First-principles data

- monoclinic IrPt2PdSi4 in Pm, #6, under biaxial strain of +2% in the (010) plane, other dimensions fixed: WC density of states within about 0.2 eV of the Fermi level 0.246 states/eV per atom
- orthorhombic AgGe2P3 in Imm2, #44: r2SCAN density of states within about 0.2 eV of the Fermi level 0.073 states/eV per atom, shear modulus (Hill average) 39.20 GPa, Young's modulus (Hill average) 100.8 GPa, Poisson's ratio (Hill average) 0.286, longitudinal speed of sound in a polycrystal 5.341 km/s, transverse speed of sound in a polycrystal 2.925 km/s
- TaWMo4CuIr in Pmm2, +3% biaxial strain in the (010) plane, other dimensions held: HISS (remark: doubtful: the average over energy may be far from the value at the Fermi level itself, and can even change the other way) density of states within about 0.2 eV of the Fermi level 0.627 states/eV per atom
- tetragonal CaNiN in P4/mmm, #123, +1.6% strain along [001], no Poisson relaxation: r2SCAN density of states within about 0.2 eV of the Fermi level 0.515 states/eV per atom, mean Fermi velocity 4.476 10⁵ m/s, energy relative to the unstrained cell 5.639 meV/atom, uniaxial stress, positive in tension 7.556 GPa
- rhombohedral Ga3AlBSb5 in R3m, #160, (0001) in-plane biaxial strain of +1%: r2SCAN density of states within about 0.2 eV of the Fermi level 0.037 states/eV per atom, energy relative to the unstrained cell 2.167 meV/atom, mean in-plane stress, positive in tension 1.256 GPa
- orthorhombic Cr3Au5 in Cmmm, #65, (001) in-plane biaxial strain of +3%: vdW-DF2 (remark: not the ground state) density of states within about 0.2 eV of the Fermi level 0.869 states/eV per atom, spin polarisation near the Fermi level 38.32 %, largest spin moment on one atom 3.613 μB
- A15 Nb3Si in Pm-3n, #223: PBEsol density of states within about 0.2 eV of the Fermi level 1.304 states/eV per atom
- orthorhombic Pd3Ni2GeSi4 in Amm2, #38: r2SCAN density of states within about 0.2 eV of the Fermi level 0.422 states/eV per atom
- cubic CoIr3 in Pm-3m, #221: HSE03 density of states within about 0.2 eV of the Fermi level 0.863 states/eV per atom, mean Fermi velocity 5.829 10⁵ m/s
- Zr3NbAl2C2 in P3m1, on the lattice of Zr3NbIn2C2: LAK density of states within about 0.2 eV of the Fermi level 0.365 states/eV per atom
- Ti3Ir in Fm-3m: r2SCAN (remark: not the ground state) density of states within about 0.2 eV of the Fermi level 0.661 states/eV per atom, mean Fermi velocity 2.505 10⁵ m/s, spin polarisation near the Fermi level -31.88 %, shear modulus (Hill average) 80.62 GPa, Young's modulus (Hill average) 208.3 GPa, largest spin moment on one atom 1.490 μB
- tetragonal AuIn4 in I41/a, #88: BEEF-vdW density of states within about 0.2 eV of the Fermi level 0.412 states/eV per atom
- cubic UCo4Sn in F-43m, #216, uniaxial [111] strain of +1.5%: PBEsol+SOC density of states within about 0.2 eV of the Fermi level 1.241 states/eV per atom, energy relative to the unstrained cell 1.909 meV/atom, uniaxial stress, positive in tension 2.938 GPa
- cubic HfBi in P213, #198: PBEsol density of states within about 0.2 eV of the Fermi level 0.454 states/eV per atom, shear modulus (Hill average) 46.39 GPa, Young's modulus (Hill average) 121.3 GPa, elastic constant C11 196.7 GPa, elastic constant C12 59.33 GPa, elastic constant C44 35.49 GPa
- cubic CsTlRuBr6 in F-43m, #216: AM05 density of states within about 0.2 eV of the Fermi level 0.684 states/eV per atom, spin polarisation near the Fermi level -99.79 %, largest spin moment on one atom 1.409 μB
- tetragonal Cu5AgP in P4/mmm, #123: r2SCAN density of states within about 0.2 eV of the Fermi level 0.303 states/eV per atom
- cubic YAgCuIn in F-43m, #216: PBEsol density of states within about 0.2 eV of the Fermi level 0.347 states/eV per atom, mean Fermi velocity 6.995 10⁵ m/s, shear modulus (Hill average) 32.32 GPa, Young's modulus (Hill average) 86.93 GPa, elastic constant C11 120.9 GPa, elastic constant C12 79.48 GPa
- cubic YAgCuSn in F-43m, #216: optPBE-vdW density of states within about 0.2 eV of the Fermi level 0.352 states/eV per atom
- orthorhombic Sr3Cd2O5 in Immm, #71, cell parameters taken from Sr3Cu2O5: r2SCAN density of states within about 0.2 eV of the Fermi level 0.140 states/eV per atom
- bcc Cr, [001]–[110] shear strain: +2.25%: MS2 density of states within about 0.2 eV of the Fermi level 0.601 states/eV per atom, mean Fermi velocity 5.810 10⁵ m/s, energy relative to the unstrained cell 1.702 meV/atom, shear stress 2.384 GPa
- rhombohedral FeNbO3 in R-3c, #167: r2SCAN density of states within about 0.2 eV of the Fermi level 0.592 states/eV per atom, spin polarisation near the Fermi level -99.90 %, largest spin moment on one atom 3.432 μB
- TiNb2Cu in P4mm: PBEsol density of states within about 0.2 eV of the Fermi level 0.934 states/eV per atom, mean Fermi velocity 3.397 10⁵ m/s
- orthorhombic Ir2Ni in Cmcm, #63: LDA density of states within about 0.2 eV of the Fermi level 1.182 states/eV per atom
- hexagonal CaInSb in P63/mmc, #194, at a pressure of 2 GPa: HSE06 density of states within about 0.2 eV of the Fermi level 0.430 states/eV per atom